DFT results

[MACE-MPA-0 (machine-learned potential)] tetragonal nickel copper sulfide NiCu₄S₅ (I4̄) (remark: without LO-TO splitting): highest Γ-point phonon frequency = 301 cm-1